Computed values

r2SCAN+rVV10 run on K2NiPbN6O12 [Fm-3], neutral O vacancy, 44-atom cell, from the pure elements finished: formation energy E_f = 2.51 eV
LDA run on ZnNi₂Sc [P4/mmm, No. 123], (110) surface, film 8.8 angstroms in thickness finished: electronic density of states near the Fermi level (within about 0.2 eV) = 0.484 states/eV per atom
r2SCAN+D3(BJ) run on PtHf₂S₂Se₄ [Cm, No. 8] finished: average electron effective mass = 1.48 m₀
EAM (force field) run on Fe4Pd4Ni [I4/mmm], (001) surface, 3.6 Å film finished: γ_surf = 1.75 J m-2
PBEsol run on Ga7AlSb8 [Pmm2], neutral Ga vacancy (site 2 of 5), 32-atom cell, from the pure elements finished: formation energy E_f = 1.94 eV
HSE06 run on SnZr₂, (100)-oriented slab, film thickness ~8 Å finished: electronic density of states near the Fermi level (within about 0.2 eV) = 0.945 states/eV per atom
HSE06 run on InZn₂Sb₂ [P3̄m1, No. 164], (112̄0) surface, film 6.5 angstroms in thickness finished: electronic density of states near the Fermi level (within about 0.2 eV) = 0.256 states/eV per atom
HSE06 run on PbLaSbO₆ [P312, No. 149], (112̄0) surface, film 5.5 angstroms in thickness finished: average nearest-neighbor distance = 1.988 Å, film thickness t from the outermost nuclear positions = 4.926 Å, shortest interatomic distance = 1.865 Å
HSE06 run on Pd₄ScBa₂Sb₃ [P4̄m2, No. 115], neutral Ba vacancy defect, relative to the pure elements, supercell of 30 atoms (remark: doubtful: it includes the strain energy of another functional's geometry) finished: formation energy E_f = 3.50 eV
HSE06 run on Co₅Fe, (010)-oriented slab, film thickness ~10 Å finished: E_vac − E_F = 4.07 eV
rev-vdW-DF2 run on Mg₄Sr [I4/m, No. 87] finished: electronic density of states near the Fermi level (within about 0.2 eV) = 0.453 states/eV per atom
HSE06 run on LaPo [Fm3̄m, No. 225] finished: mean atomic volume = 36.1 Å³ per atom